First-principles data

Formula & Symmetry & System & Theory & Result \\
\hline
ilmenite-type ZnSnO3 & R-3 & Se substituting for Zn, 1 in 8 & HSE06 hybrid DFT & lattice constant a 5.335 Å; lattice parameter c 14.22 Å; mean distance between the dopant and its 6 nearest neighbours 2.491 Å; relative change in volume per atom 2.302 % \\
triclinic ordered Ga₀.₆Al₀.₄P₀.₂As₀.₈ & P1, no. 1 & tellurium replacing arsenic (site 4 of 4), 1 in 12 & r2SCAN meta-GGA & lattice constant a 4.011 Å; lattice constant b 5.675 Å; lattice parameter c 10.60 Å; mean distance between the dopant and its 4 nearest neighbours 2.702 Å; relative change in volume per atom 2.316 % \\
rhombohedral TaNbCo₃Cu & R3m, no. 160 & tungsten replacing tantalum, 1 in 4 & r2SCAN meta-GGA & lattice constant a 4.780 Å; lattice parameter c 11.43 Å; mean distance between the dopant and its 16 nearest neighbours 2.793 Å; relative change in volume per atom -0.545 % \\
trigonal Pb₂SnS₂Se & P3̄m1, no. 164 & - & r2SCAN meta-GGA & lattice constant a 4.235 Å; lattice parameter c 10.38 Å \\
zinc-blende gallium antimonide & F4̄3m, no. 216 & zirconium replacing gallium, 1 in 16 & r2SCAN meta-GGA & lattice constant a 6.172 Å; mean distance between the dopant and its 4 nearest neighbours 2.816 Å; relative change in volume per atom 2.000 % \\
rhombohedral In₇P₆As & R3m, no. 160 & - & r2SCAN meta-GGA & lattice constant a 4.196 Å; lattice parameter c 71.96 Å \\
Sr2ZnSb2 & Ibam & Sn substituting for Sb, 1 in 12 & r2SCAN meta-GGA & lattice constant a 6.922 Å; lattice constant b 13.63 Å; lattice parameter c 6.785 Å; mean distance between the dopant and its 2 nearest neighbours 2.699 Å; relative change in volume per atom 0.114 % \\
tetragonal CaY₂Pd & P4/mmm, no. 123 & - & r2SCAN meta-GGA & lattice constant a 3.577 Å; lattice parameter c 9.264 Å \\